DFT results

According to WC, AgF2HLi2 (P-3m1) (biaxially strained by +1.5% in the (0001) plane) has a volume of 10.4 Å³ per atom. According to PBE, Cs2N2TeZn3 (P6/mmm) has a hole mass (harmonic mean over directions) of 0.507 m_e. At the PET-OMAD-S (machine-learned potential) level, CNZr2 (R-3m) (biaxially strained by -0.75% in the (0001) plane) shows a volume of 12.1 Å³ per atom. At the PBE level, CoNi3Si8 (R-3m) (+2.25% shear strain between [1-100] and [11-20]) (remark: doubtful: the result may have an error that comes from the set-up or the analysis) shows a longest distance from Si to its first shell of neighbours of 2.700 Å.